DFT results

According to optB88-vdW, YSbSe in I4/mmm has a density of states within about 0.2 eV of the Fermi level of 0.091 states/eV per atom.
At the SevenNet-0 (machine-learned potential) level, ordered Mg₀.₂₅Hg₀.₂₅Zn₀.₅Te₀.₇₅Se₀.₂₅ in Cm shows an energy of formation of -0.6 eV per atom.
At the optB86b-vdW level, Ag5Sn in P-62m (-2% biaxial strain in the (0001) plane) shows a density of states within about 0.2 eV of the Fermi level of 0.309 states/eV per atom.
According to DFT (PBEsol), MgCd₂C₃N₆ in C2/m has a hole mass (harmonic mean over directions) of 0.869 m_e, a shear modulus (Hill average) of 26.47 GPa, a Young's modulus (Hill average) of 72.92 GPa, a highest zone-centre vibration of the computed cell of 2073 cm⁻¹, an energy of mixing from MgCN2 and CdCN2 in the R-3m structure of 3.399 meV/atom and a Poisson's ratio (Hill average) of 0.377.
According to r2SCAN+D3(BJ), 1T-HfS2 in P-3m1 (at 1 GPa) has a lowest optical phonon at the zone centre (negative if imaginary) of 163.0 cm⁻¹, a mean lattice thermal conductivity at 300 K of 14.77 W/(m K), a lattice thermal conductivity across the c axis at 300 K of 19.98 W/(m K), a lattice thermal conductivity along the c axis at 300 K of 4.338 W/(m K) and a mean lattice thermal conductivity at 300 K with a single isotope of each element of 14.90 W/(m K).
At the DFT (PBEsol) level, RbSc2F7 in Cmmm shows a shear modulus (Hill average) of 40.55 GPa, a Young's modulus (Hill average) of 104.2 GPa, a Poisson's ratio (Hill average) of 0.285, a longitudinal speed of sound in a polycrystal of 6.114 km/s and a transverse speed of sound in a polycrystal of 3.353 km/s.
At the DFT (PBEsol) level, MoAs₂ in C2/m shows an elastic Debye temperature of 441.7 K.
According to DFT (LDA), AgPdAu6 in I4/mmm (remark: doubtful: it includes the strain energy of another functional's geometry) has an energy of formation of 0.0 eV per atom.